Computed values

At the r2SCAN+rVV10 level, a Ba2Nb5O9(001) [P4/mmm]/C(100) [Fd-3m] junction shows a shortest film–substrate distance of 2.07 Å.
According to r2SCAN+rVV10, a CuS2(110) [Pa-3]/Na2Te(110) [Fm-3m] junction has a shortest film–substrate distance of 2.46 Å and an interface dipole Δ of 1.59 eV.
According to r2SCAN+rVV10, a V3B2(100) [P4/mbm]/BaSb2O6(11-20) [P-31m] junction has a shortest film–substrate distance of 1.89 Å and an interface dipole Δ of -0.353 eV.
At the r2SCAN+rVV10 level, R-3m Sb(0001) on F-43m ZnS(111)B, fit 3 shows a shortest film–substrate distance of 2.59 Å and an interface dipole Δ of -0.555 eV.